Calculated properties

1. O-site vacancy in 5:1 In:Ti amorphous oxide (cation atomic ratio), site average: HSE06 (relaxed in HSE06) (remark: a learned potential made the glass; probably too shallow; leaves out levels buried in the valence band, so may be too shallow; some of its traps are shallow in r2SCAN, and may ionise in a larger cell) filled KS defect level referenced to the conduction-band minimum, charge 0 -1.25 eV
2. the reaction CH3CH2CH2CH* → CH3CH2CH2C* + H* on Pt(111): r2SCAN+rVV10//rev-vdW-DF2 (remark: not checked against measurements) ΔrE for separately adsorbed species -0.94 eV
3. 4H-SiC (#186), Mg-B pair (Mg_Si–B_C), quasi-cubic (k) C and Si sites, total magnetic moment 2 μ_B for q = +1 and 1 μ_B for q = 0, metastable configuration for q = 0: HISS (remark: one charge is never the lowest (negative U); such values missed their lab check) relaxation energy in charge state +1, from the equilibrium geometry of charge state 0 0.41 eV, dimensionless Huang–Rhys coupling constant S for the defect relaxing in charge state +1 from its charge 0 geometry 7.2, accepting-mode phonon energy ħΩ for charge state +1, along the +1/0 configuration coordinate 50 meV, relaxation energy in charge state 0, from the equilibrium geometry of charge state +1 0.39 eV, dimensionless Huang–Rhys coupling constant S for the defect relaxing in charge state 0 from its charge +1 geometry 6.7, accepting-mode phonon energy ħΩ for charge state 0, along the +1/0 configuration coordinate 50 meV
4. ferroelectric o-phase (Pca21) Hf0.5Zr0.5O2 (001) layer between two grounded Mo (110) contacts, 8 cation planes, ordered alloy, bcc Mo strained to fit the film, single-domain abrupt model, P vs cubic fluorite, top-interface electrode layer of Ta instead of Mo, P↑ toward the top: RPBE on r2SCAN+rVV10 geometries (remark: not checked against measurements) Ez in the film (+z along the out-of-plane polarization) -1.8 MV/cm
5. baddeleyite-type HfO2, W-Sr pair (W_Hf–Sr_Hf), charge -2, spin 1, about C1 symmetry, nucleus: Sr with 7 O at 2.27 to 2.47 Å, part of the defect, 3.34 Å from the atom with the most spin: DD-PBE0 on HSE06 geometries (remark: the isotropic part lacks core polarization) strontium-87 Fermi-contact hyperfine coupling -0.91 MHz, ⁸⁷Sr anisotropic hyperfine coupling b (A∥ = a + 2b) -0.14 MHz
6. H-terminated InN(0001), reaction In(CH3)3(g) + H* → In(CH3)2* + CH4(g) (exchange with a surface group; the molecule's C atom bonds to the surface group's H atom, and the rest of the molecule stays on the surface) at a surface In atom, θ_H = 0.75 ML, cell area 1.30 nm²: r2SCAN+rVV10 (remark: a carrier lies partly on the slab's underside; other bonds change too) ΔE_ZPE for the forward barrier, measured from the beginning of the path -0.08 eV, zero-point correction to ETS, with the separated reactants as the zero of energy 0.00 eV
7. amorphous In-Ga-Zn-O (In:Ga:Zn = 3:1:1), Ga atom (neighbours O at 1.85, 1.85 and 2.03 Å; nearest metal In at 3.17 Å; 3.23 Å from the defect) with the most spin in its sphere at an O vacancy holding one H (charge 0; as H on metal; the missing O was bonded to 2 In and 2 Zn; nearest metals Zn at 1.8 Å, In at 2.1 Å, Zn at 2.5 Å, In at 2.5 Å and Zn at 3.7 Å): HSE06 on r2SCAN geometries (remark: a learned potential made the glass; it may ionize in a larger cell; this form is never the stable one in HSE06) integrated s spin density within the atom's PAW sphere 0.193 electrons, on-site p spin magnetisation within the PAW radius 0.127 electrons, on-site d spin population (PAW sphere) 0.004 electrons
8. zinc-blende SiGe (F-43m), Cr on Si's site, an ordered alloy, charge 0, spin 1, about Td symmetry, nucleus: Cr with 4 Ge at 2.48 Å, part of the defect and with the most spin: DD-PBE0 on HSE06 geometries (remark: transition-metal guests' couplings missed their lab check; may be spin-contaminated; the orbital term is left out, and may be large) isotropic ⁵³Cr hyperfine coupling constant 11.6 MHz, axial part (A∥ − A_iso)/2 of the ⁵³Cr hyperfine tensor 0.00 MHz
9. a-ZrO2/a-Al2O3 stack, O atom (bonded to 2 Al at 1.80 to 1.83 Å and 1 Zr at 2.17 Å; 4.7 Å from the defect's centre; 0.1 Å into the amorphous ZrO2 from the interface) at an O vacancy (charge +2; 0.9 Å into the amorphous Al2O3 from the interface) in a stack: PBEsol ΔSCF on HSE06 geometries (remark: atoms' shifts narrowly missed their lab check; one small model of the interface; includes a wider rearrangement of the stack; atoms move off their sites) O 1s BE shift (reference: mean peak position inside the amorphous ZrO2, defect absent) 1.24 eV, oxygen 1s chemical shift excluding final-state screening, referred to the average photoemission line inside the amorphous ZrO2 film without the defect 0.53 eV, ΔBE(O 1s), final-state component, w.r.t. avg. BE inside defect-free a-ZrO2 0.71 eV
10. an O vacancy near the interface of SiO2 on the polar faces of 4H-SiC (model 3), 0.8 Å into the amorphous SiO2 from interface 1, the Si face, (0001), of 4H-SiC against SiO2, at a site bonded to 2 Si, Fermi level at the VBM of 4H-SiC, against O2 molecules: r²SCAN (remark: one site in one model; not checked against measurements) E_form(q = +2) 5.84 eV, E_form(q = +1) 6.00 eV, E_form(q = 0) 4.61 eV
11. InGaZnO4 (amorphous, 6.9 surface OH per nm²), Ga atom (in C2H5Ga; bonded to C, and to 3 O of the surface) of the adsorbed product of the step O-H* + O-GaEt2* → (O)2GaEt* + C2H6 (earlier: GaEt3 binds at O-H and loses Et as C2H6), adsorbate coverage of 0.86 per nm²: r2SCAN+rVV10 (remark: one small patch, and a learned potential made the glass; the surface is metastable, as it has a lower form; the product may have lower forms) length of the Ga–C bond 1.94 Å, shortest Ga–O bond length to the surface 1.89 Å, distance from Ga to the farthest surface O atom bonded to it 1.94 Å, height z (z = 0 at the top heavy atom of the adsorbate-free surface) -0.5 Å
12. amorphous Ga2O3 (a-Ga2O3), Ga atom (neighbours O at 1.84, 1.85, 1.90 and 1.92 Å; nearest metal Ga at 2.95 Å; 1.72 Å from the defect) at an O vacancy (charge +2; the missing O was bonded to 3 Ga; nearest metals Ga at 1.7 Å, Ga at 2.1 Å, Ga at 2.8 Å, Ga at 3.1 Å and Ga at 3.6 Å): LAK ΔSCF on r2SCAN geometries (remark: not checked against measurements; a learned potential made the glass; includes a lasting rearrangement of the glass; without the cell's charged background, about 0.2 eV higher per unit of positive charge) EB(Ga 2p) − ⟨EB(Ga 2p, defect-free film)⟩ 1.25 eV